DFT results

Within PET-OMAD-S (machine-learned potential), In₂GeS (I4̄2d) is found to have an average volume per atom of 27.6 Å^3/atom.
The (100) surface of MnZn2N3 (Cmc21) (9.4 Å film) was studied in MACE-MPA-0 (machine-learned potential) (remark: not the ground state), where its specific surface energy equals 0.82 J/m2.
Within rMS-RPBEl, Ta3V2CN4 (P-6m2) is found to have a D(E) averaged from about 0.4 eV below to about 0.4 eV above E_F of 0.404 states/eV per atom.
Within DFT-r2SCAN, the (100) surface of CaCu4Zn4 (I4/m) (8.2 Å film) (remark: doubtful: the cells may differ in a second way, such as a distortion that only some of them made, so their differences needn't come from the stated change) is found to have a work function of 3.77 eV.
As substituting for S (next to 1 Cu, 1 Mn and 2 Zr) in CuMnZrS4 (Imma) (1 in 16) was studied in DFT-PBEsol, where its ΔE_sub equals 1.75 eV.
Within DFT-PBEsol, a neutral Sc antisite on the Ti site (Sc_Ti) in Sr₄ScTi₃O₁₂ (Im3̄m) (40-atom supercell) is found to have a D(E) averaged from about 0.4 eV below to about 0.4 eV above E_F of 0.449 states/eV per atom.
F substituting for O (next to 1 Ga and 1 Nb) in Ba2GaNbO6 (P4/mmm) (1 in 24) was studied in SevenNet-l3i5 (machine-learned potential), where its ΔE_sub equals -1.23 eV.
MnCoSe₂ (P4̄m2) was studied in r2SCAN+rVV10, where its D(E) averaged from about 0.2 eV below to about 0.2 eV above E_F equals 0.768 states/eV per atom, its Fermi velocity averaged over the Fermi surface equals 3.384 10⁵ m/s, its spin polarisation in the vicinity of the Fermi level equals 1.45 % and its highest spin moment of any atom equals 3.680 μB.